clean Si(111)-2×2 with adatoms, band of the antisymmetric Si-H stretch of SiH3 bonded to Si (2 modes per cell) at the reacting site after the step SiH4(g) → SiH3* + H* (at an adatom and the nearest rest atom (bare Si and bare Si)), 1.5 nm² cell
functional: PBEsol
remark: the product may have lower forms
ω_harm (intensity-weighted mean): 2137 cm^-1

α-quartz SiO₂, Fᵢ-Hᵢ complex, charge 0, C1 symmetry, local vibrational mode: the highest of 3, mainly a stretch of O-H
functional: r²SCAN
wave number within the harmonic approximation: 3670 cm^-1
ω_harm (72-site cell, 1 k-point): 3639 cm^-1
harmonic wavenumber with deuterium substituted for the hydrogen atom of the defect: 2673 cm^-1
¹⁸O-labelled mode wavenumber in the harmonic approximation (label replacing one ¹⁶O at 0.97 Å from the H of the defect): 3659 cm^-1